DFT results

- Ru/BAs (110) interface: r²SCAN with HSE06 band edges (remark: this method failed a lab check: a barrier's change between two contacts on one III–V crystal; this method failed a lab check: a barrier's change between two nitrides or other such compounds on Si or Ge) n-type SBH 1.26 eV, p-type SBH 0.50 eV
- Pnma LaInO3(110) on P63/mmc WSe2(0001): r²SCAN+rVV10 shortest interfacial contact distance 3.01 Å, interfacial dipole 0.08 eV
- Ca2V2O7 (101) with a t-HfO2 (001) overlayer: r²SCAN+rVV10 with HSE06 band edges hole barrier from HfO2 into Ca2V2O7 0.21 eV, electron barrier from Ca2V2O7 into HfO2 2.01 eV
- TaNi2 (110)/CuBr (110) interface: r²SCAN+rVV10 with HSE06 band edges (remark: this method failed a lab check: a barrier's change between two metals on one substrate) n-type SBH 1.34 eV, p-type SBH 0.85 eV